CsZn4Sb3 (P4/mmm) by r2SCAN+rVV10 -> bulk modulus 32 GPa
PbAl2Sb2O7 (R32) by r2SCAN meta-GGA -> bulk modulus 67 GPa
Ta2Ni2Ru (I4/mmm) by r2SCAN meta-GGA -> shear modulus 82 GPa, Young's modulus 222 GPa
Na6O(SeO4)2 (Fm-3m) by r2SCAN meta-GGA -> formation energy -1.47 eV per atom